DFT results

HSE06 predicts that the orthorhombic K₂LiInAs₂(1 1 0) surface (Cmce, #64) (4.9 Å thin film) has an ionization energy of 3.54 eV.
r2SCAN+D3(BJ) gives the tetragonal Cs₂HgSnTe₄(1 0 0) surface (I4̄2m, #121) (13.5 Å thin film) an ionization energy of 5.26 eV.
PBEsol predicts that the orthorhombic BaHOBr(0 1 0) surface (Pnma, #62) (10.8 Å thin film) has an ionization energy of 5.77 eV.
vdW-DF3-opt1 gives the tetragonal ordered Hg₀.₅Zn₀.₅O(1 1 0) surface (I4̄2d, #122) (7.0 Å thin film) an ionization energy of 6.32 eV.
r2SCAN gives the (11-20) surface of InAl3BAs5 (R3m) (5.9 Å film) an ionization energy of 4.84 eV.
PBEsol predicts that the monoclinic Sn₃Se₄(1 1 0) surface (C2/m, #12) (3.8 Å thin film) has an ionization energy of 4.90 eV.
HSE06 gives the (110) surface of Cu2ZrS3 (C2/m) (10.9 Å film) an ionization energy of 6.08 eV.
MGGAC gives the rhombohedral magnesium carbodiimide(112̄0) surface (R3̄m, #166) (4.9 Å thin film) an ionization energy of 5.47 eV.
PBEsol predicts that the (10-11) surface of SrBi2O6 (P63/mcm) (6.6 Å film) has an ionization energy of 6.75 eV.
optPBE-vdW predicts that the orthorhombic Ba₂CdP₂(1 0 0) surface (Cmc2₁, #36) (4.4 Å thin film) has an ionization energy of 2.71 eV.
LDA predicts that the (100) surface of CsCdAs (P4/nmm) (9.2 Å film) has an ionization energy of 2.77 eV.
HSE06+D3(BJ) gives a two-dimensional (2D) nanosheet of rhombohedral sodium hexachlorozirconate(IV) (R3̄, #148) (1 layer thick) an ionization energy of 9.15 eV.